With HSE06 hybrid DFT, we obtain for double perovskite Ba2MnMoO6 a HSE06 main Raman peak position in the region above 50 cm⁻¹ of 802 1/cm, a HSE06 differential Raman cross section per unit volume of the most intense peak above 50 cm⁻¹ of 834.6 10⁻⁹ per cm and steradian, a HSE06-calculated total Raman efficiency S_tot for shifts above 50 cm⁻¹ without LO lines of 1208.9 10⁻⁹ per cm and steradian, a strongest-peak-to-total Raman area ratio A_peak/A_total (HSE06) of 69 % and a frequency of the highest optical mode at Γ calculated with the HSE06 hybrid functional, neglecting LO–TO splitting of 802 1/cm.

Calculations on Zn4In2O7 (P63/mmc) with HSE06 hybrid DFT (remark: with a line 73% as strong at 568 cm⁻¹) yield a HSE06 main Raman peak position in the region above 50 cm⁻¹ of 523 1/cm.

Calculations on Si2ON2 (Cmc21) with HSE06 hybrid DFT yield a HSE06 main Raman peak position in the region above 50 cm⁻¹ of 183 1/cm, a HSE06 differential Raman cross section per unit volume of the most intense peak above 50 cm⁻¹ of 54.6 10⁻⁹ per cm and steradian, a HSE06-calculated total Raman efficiency S_tot for shifts above 50 cm⁻¹ without LO lines of 72.2 10⁻⁹ per cm and steradian, a strongest-peak-to-total Raman area ratio A_peak/A_total (HSE06) of 76 % and a frequency of the highest optical mode at Γ calculated with the HSE06 hybrid functional, neglecting LO–TO splitting of 1089 1/cm.

Calculations on calcite-type AlBO3 with HSE06 hybrid DFT yield a HSE06 main Raman peak position in the region above 50 cm⁻¹ of 947 1/cm, a HSE06 differential Raman cross section per unit volume of the most intense peak above 50 cm⁻¹ of 13.4 10⁻⁹ per cm and steradian, a HSE06-calculated total Raman efficiency S_tot for shifts above 50 cm⁻¹ without LO lines of 16.1 10⁻⁹ per cm and steradian, a strongest-peak-to-total Raman area ratio A_peak/A_total (HSE06) of 83 % and a frequency of the highest optical mode at Γ calculated with the HSE06 hybrid functional, neglecting LO–TO splitting of 1285 1/cm.